Formula	Space group	Method	V/N [Å^3/atom]
TaMoSi3C5	P3m1, trigonal	r²SCAN	12